DFT results

| Crystal | System | Functional | Remark | Free-surface segregation energy from a substitutional site in bulk Ru (negative if bound) (solute at its most stable site on either fracture surface) [eV] |
|---|---|---|---|---|
| Zn at the (11-22)[1-100] symmetric tilt grain boundary of hcp Ru | A = 0.95 nm² per solute | r2SCAN | not checked against measurements; the host has moments that may be an artifact | -1.59 |